Computed values

Calculations on Ca2SnO2S2 in C2/m with r2SCAN shifted to the HSE06 gap yield a lowest photon energy with direct absorption coefficient α_dir ≥ 1 μm⁻¹ of 3.98 eV, a calculated E_onset − E_g of 0.57 eV, a lowest photon energy with direct absorption coefficient α_dir ≥ 10 μm⁻¹ of 4.33 eV, an α_dir(589 nm) of 0.00 per μm and an ideal solar cell efficiency for a 0.5 μm thick absorber with direct absorption only of 0.4 %.

With r2SCAN+rVV10, we obtain for GdTeI in Pmmn a conduction-band effective mass along b of 1.3 m₀, an electron effective mass along [100] of 1.8 m₀ and an electron effective mass along c of 2.8 m₀.

Calculations on Na3Cu2IrO6 in C2/m with r2SCAN+U yield an electric field gradient (EFG) V_zz at copper nuclei of -16.6 ×10²¹ V/m², an asymmetry parameter of the electric field gradient at Cu of 0.14, an absolute value of eQV_zz/h at the copper nucleus of 88.5 MHz and a highest zero-field quadrupole resonance frequency of the Cu nuclei of 44.4 MHz.

Calculations on Rh5Te8 in P-3m1 with r²SCAN yield an ε_1 at 633 nm of -1.5 and an imaginary part of the dielectric function at 633 nm of 18.

Calculations on FeHf2F11 in Ibam with r2SCAN+U yield a calculated E_gap of 3.55 eV.

Calculations on HfTiZn3 in Cmcm with r²SCAN yield an absolute value of eQV_zz/h at the titanium nucleus of 13.2 MHz and a highest zero-field quadrupole resonance frequency of the Ti nuclei of 2.73 MHz.

Calculations on Sc4Au3Sn in R-3m with r²SCAN yield a scandium 3d density of states at the Fermi energy per eV per scandium atom of 0.65, a gold 5d density of states at the Fermi energy per eV per gold atom of 0.075, a tin 5s density of states at the Fermi energy per eV per tin atom of 0.011 and a tin 5p density of states at the Fermi energy per eV per tin atom of 0.23.

Calculations on NdNi9Si2 in I41/amd with r²SCAN yield a DOS at E_F of 0.59 per eV per atom.

Calculations on Ca4Mg4Fe3H22 in P-43m with r²SCAN yield a CBM effective mass of 0.94 m₀.

Calculations on MnPu2N2Te2 in C2/m with r²SCAN yield a 2p orbital population per N atom (occupied states) of 3.9, a nitrogen 2p band centre (filled states only, Fermi level at zero) of -3.47 eV, a 5s orbital population per Te atom (occupied states) of 1.6, a tellurium 5s band centre (filled states only, Fermi level at zero) of -11.19 eV, a 5p orbital population per Te atom (occupied states) of 4.3 and a tellurium 5p band centre (filled states only, Fermi level at zero) of -2.71 eV.

Calculations on Mg2ZnAsN in P4/mmm with r2SCAN shifted to the HSE06 gap yield a n_o(589 nm) of 3.64 and an index of refraction along c at a wavelength of 589 nm of 3.50.

Calculations on BaMg2AuIn in I4mm with r²SCAN yield a CIELAB lightness L* of 83, a CIE a* of 1, a CIELAB yellow-blue coordinate b* of -2 and a C*_ab of 2.